Simulation summary

PBE gives HgGeNAs (11-20) (space group #156) (thickness t = 7.7 Å) a surface energy of 0.27 J/m².
PBE predicts that CuPt-ordered InAs0.5Sb0.5 (11-20) (space group #160) (thickness t = 4.5 Å) has a surface energy of 0.33 J/m².
PBE+D3(BJ) predicts that GaAlNP (11-20) (space group #160) (thickness t = 7.1 Å) (remark: doubtful: it includes the strain energy of another functional's geometry) has a surface energy of 0.84 J/m².
r²SCAN gives rock-salt rubidium bromide (110) (thickness t = 9.9 Å) a surface energy of 0.23 J/m².
LAK gives a (0001) slab of quartz (silicon dioxide) (space group #152) (thickness t = 9.1 Å) (remark: doubtful: it includes the strain energy of another functional's geometry) a surface energy of 2.60 J/m². In experiments on SiO2 (quartz, P3121), the mean surface energy is 0.78 J/m² (powder).
MS2 gives VCoSi (100) (space group #62) (thickness t = 8.8 Å) (remark: doubtful: it includes the strain energy of another functional's geometry) a surface energy of 3.44 J/m².
LDA gives the (001) surface of SrNiO2 (space group Cmcm) (7.4 Å film) (remark: doubtful: it includes the strain energy of another functional's geometry) a surface energy of 1.45 J/m².
PBE gives CoAl6 (100) (space group #12) (thickness t = 4.3 Å) a surface energy of 1.21 J/m².
r²SCAN predicts that ordered CdSe0.2Te0.8 (010) (space group #160) (thickness t = 6.8 Å) (remark: doubtful: it includes the strain energy of another functional's geometry) has a surface energy of 0.29 J/m².
PW91 predicts that a (001) slab of cobalt (Co) (space group #225) (thickness t = 7.0 Å) (remark: doubtful: it includes the strain energy of another functional's geometry) has a surface energy of 2.49 J/m². Experiment gives Co (Fm-3m) a mean surface energy of 2.282 J/m² (high temperature, near melting point).
PET-MAD-S 1.6 (machine-learned potential) gives B2 LuAu (110) (space group #221) (thickness t = 20.0 Å) a surface energy of 1.32 J/m².
PBE predicts that the (110) surface of BaSrF2Cl2 (space group Imma) (4.3 Å film) has a surface energy of 0.23 J/m².
PBE predicts that Hf2CSi (100) (space group #31) (thickness t = 8.0 Å) (remark: doubtful: it includes the strain energy of another functional's geometry) has a surface energy of 2.00 J/m².
PET-OMat-S (machine-learned potential) predicts that B2 HfCo (110) (space group #221) (thickness t = 13.4 Å) has a surface energy of 1.52 J/m².
r²SCAN gives Hf3Zr3SiC2N3 (010) (space group #8) (thickness t = 5.0 Å) (remark: doubtful: it includes the strain energy of another functional's geometry) a surface energy of 3.29 J/m².
PBEsol gives zinc-blende gallium antimonide (110) (space group #216) (thickness t = 6.5 Å) a surface energy of 0.59 J/m².